Simulation summary

Formula  Symmetry  System  Method  Remark  Result
MoP  P-6m2  (11-20) surface, 8.0 Å film  PBEsol  doubtful: it includes the strain energy of another functional's geometry  surface energy 2.75 J/m2
Ca3Ag3AsP2  P-62m  -  PBEsol  -  volume 19.6 Å³/atom
In2Ga2S3Te  Cm  -  PET-OMAD-S+D3(BJ) (machine-learned potential)  -  volume 25.0 Å³/atom
Ge$_5$C  P$\bar{6}$2m  arsenic on the carbon site (As$_{\mathrm{C}}$), 25% As-doped  GFN1-xTB (tight binding)  -  density of states within about 0.4 eV of the Fermi level 0.166 states/eV per atom